Computed values

r2SCAN+rVV10 gives the removal of one surface atom as GeBr3(g) on initially bare Si0.5Ge0.5(100), with buckled dimers (p(2×2)), after adsorbing 13.1 Br per nm² (1.23 nm² cell) (remark: not checked against measurements; a rebuilt layer, which a real surface needn't reach; an upper bound; one random arrangement of the alloy) a removal energy of the most easily removed site found, with surface species providing any ligands of 2.10 eV. r2SCAN+rVV10 gives the removal of one surface atom as RuCl4(g) on initially clean Ru(0001) after adsorption of 5.3 Cl atoms per nm² (0.76 nm² cell) (remark: not checked against measurements; an upper bound) a removal energy of the most easily removed site found, with surface species providing any ligands of 11.10 eV. RPBE//r2SCAN+rVV10 gives the removal of one surface atom as AlI2(g) on initially clean Al(111) after adsorption of 10.9 I atoms per nm² (0.83 nm² cell) (remark: not checked against measurements; a rebuilt layer, which a real surface needn't reach; an upper bound) a removal energy of the most easily removed site found, with surface species providing any ligands of 0.94 eV. HSE06//r2SCAN+rVV10 gives the removal of one surface atom as CH3(g) on diamond(100) slab with H surface coverage of 23.7 atoms per square nanometre, built from the bare (2×1) surface with symmetric dimers (1.01 nm² cell) (remark: not checked against measurements; a rebuilt layer, which a real surface needn't reach; an upper bound; r2SCAN+rVV10's magnetism here may be an artefact) a removal energy of the most easily removed site found, with surface species providing any ligands of 3.84 eV. HSE06//r2SCAN+rVV10 gives the removal of one surface atom as YCl3(g) on hydroxylated bixbyite Y2O3(111) (3.1 bridging OH nm⁻²) after exchange of 2.1 OH nm⁻² for Cl (1.94 nm² cell) (remark: not checked against measurements; an upper bound) a removal energy of the most easily removed site found, with surface species providing any ligands of 10.75 eV. rev-vdW-DF2//r2SCAN+rVV10 predicts that the removal of one surface atom as ZnCl2(g) on hydroxylated wurtzite ZnO(0001) with 5.6 bridging OH per nm², after replacing 3.7 OH per nm² by Cl (1.08 nm² cell) (remark: not checked against measurements; an upper bound; the polar slab has an unscreened field) has a removal energy of the most easily removed site found, with surface species providing any ligands of 3.56 eV. rev-vdW-DF2//r2SCAN+rVV10 predicts that the removal of one surface atom as SiCl2(g) on originally adsorbate-free Si(100) with buckled dimer rows in p(2×2) order, with 13.5 Cl nm⁻² added by adsorption (1.18 nm² cell) (remark: not checked against measurements; a rebuilt layer, which a real surface needn't reach; an upper bound) has a removal energy of the most easily removed site found, with surface species providing any ligands of 1.52 eV. r2SCAN+rVV10 gives the removal of one surface atom as H2O(g) on In2O3(111) (bixbyite phase, hydroxylated, 3.4 μ-OH/nm²) + 1.1 adsorbed HF/nm² (1.78 nm² cell) (remark: not checked against measurements; a rebuilt layer, which a real surface needn't reach; an upper bound) a removal energy of the most easily removed site found, with surface species providing any ligands of 1.49 eV.